crystal & space group & case & method & remark & result \\
\hline
ordered Zr$_{0.5}$Ti$_{0.5}$Ta$_6$W & Fm$\bar{3}$, no. 202 & - & SCAN+rVV10 & - & density of states within about 0.4 eV of the Fermi energy 0.979 states/eV per atom \\
ordered Ta$_{0.3}$Nb$_{0.7}$ & C2/m, no. 12 & - & DFT (r2SCAN) & - & calculated band gap E$_g$ 0.00 eV \\
ordered Cs$_2$Mg$_{0.5}$Cd$_{0.5}$Sn & C2/m, no. 12 & - & DFT (r2SCAN) & - & conduction-band effective mass 0.48 m₀ \\
V-Nb compound V$_3$Nb$_2$ & R$\bar{3}$m, no. 166 & - & DFT (PBEsol) & - & density of states within about 0.2 eV of the Fermi energy 1.661 states/eV per atom \\
ordered La$_4$AlSbSe$_{0.5}$S$_{1.5}$ & C2/m, no. 12 & - & PET-OMat-S (machine-learned potential) & - & average volume per atom 29.9 Å^3/atom \\
B$_7$NAs$_6$ & I$\bar{4}$m2, no. 119 & - & PET-OMat-S (machine-learned potential) & - & softest optical mode frequency at q = 0 (negative if unstable) -381.8 cm-1 \\
ScPd8 & I4/mmm & - & mBEEF & - & formation energy -0.44 eV atom⁻¹ \\
mercury indium bismuth telluride HgIn$_4$Bi$_4$Te & R3m, no. 160 & - & DFT (PBEsol) & - & calculated band gap E$_g$ 0.00 eV \\
hexagonal HgO & - & biaxially strained by +0.75% in the (10$\bar{1}$0) plane & DSH & - & calculated minimum direct energy gap 3.445 eV \\
La2Ir4GaSi3 & P-4m2 & - & DFT (PBEsol) & without LO-TO splitting & highest-frequency Γ mode without LO–TO splitting 430 cm-1 \\
Mn-Pt-Pd compound MnPt$_2$Pd$_8$ & C2/m, no. 12 & FM & DFT (PBEsol) & - & magnetization M 0.42 μB per atom \\
LiFeBr$_2$I$_2$ & C2, no. 5 & - & HSEsol & doubtful & conduction-band effective mass 7.57 m₀ \\
B2 W$_{0.5}$Mo$_{0.5}$ & - & biaxially strained by +2% in the (001) plane & optB88-vdW & - & softest optical mode frequency at q = 0 (negative if unstable) 158.3 cm-1 \\
KAgH3 & I4/mmm & - & HSEsol & - & average volume per atom 13.4 Å^3/atom \\
In$_3$Al$_3$P$_5$Sb & P3m1, no. 156 & - & hybrid DFT (HSE06) & doubtful: it includes the strain energy of another functional's geometry & formation energy -0.40 eV atom⁻¹ \\
calcium indium oxide Ca$_6$In$_2$O & Fm$\bar{3}$m, no. 225 & biaxially strained by -1% in the (110) plane & HSE03 & - & average volume per atom 27.5 Å^3/atom \\